{"formula": "Cu3AgSn5", "sg": "I-4m2", "xc": "vdW-DF2", "remark": "doubtful: it includes the strain energy of another functional's geometry", "formation energy from the elements [eV per atom]": 0.21}
{"formula": "InTe2", "sg": "P-3m1", "case": "+1% biaxial strain in the (10-10) plane", "xc": "GGA-PBEsol", "DOS near E_F (about ±0.2 eV) [states/eV per atom]": 0.553, "avg. Fermi velocity v_F [10⁵ m/s]": 7.902, "E_strain [meV per atom]": 1.310, "average in-plane normal stress (+ tensile, − compressive) [GPa]": 0.663}
{"formula": "ramsdellite TiO2", "sg": "Pnma", "case": "+1.2% uniaxial strain along [001]", "xc": "GFN1-xTB (tight binding)", "E_strain [meV per atom]": 0.453, "uniaxial normal stress (compression negative) [GPa]": 1.251}
{"formula": "Fe2Pd7", "sg": "P-62m", "xc": "PET-OMat-S (machine-learned potential)", "bulk modulus B [GPa]": 148}
{"formula": "Rb2LiNF6", "sg": "Fm-3m", "xc": "DFT-LDA", "remark": "doubtful", "directionally averaged hole effective mass (harmonic mean) [m0]": 3.333}
{"formula": "VMnGaC", "sg": "P6_3mc", "xc": "r2SCAN+rVV10", "total magnetic moment per atom [μB per atom]": 0.74}
{"formula": "ZrCoCu4", "sg": "F-43m", "xc": "GGA-PBEsol", "unit cell dimension a [angstrom]": 6.733, "calculated density [g/cc]": 8.799, "nearest-neighbor distance averaged over all atoms [angstrom]": 2.507}
{"formula": "Zr3TiHf2Ge4", "sg": "Amm2", "xc": "HSE", "formation energy from the elements [eV per atom]": -0.83}